r²SCAN predicts that tetragonal PtIrCa2N in P4/mmm, no. 123 has an average Ca Bader charge of 1.43 e, an average Ir Bader charge of -0.13 e, an average Pt Bader charge of -1.39 e and an average N Bader charge of -1.35 e.
r²SCAN gives SrEuZn2O2S2 in P3m1 a C11 of 121 GPa, a C12 of 53.5 GPa, a C13 of 50.3 GPa, a C33 of 90.2 GPa, a C44 of 33.1 GPa and a C14 of -0.1 GPa.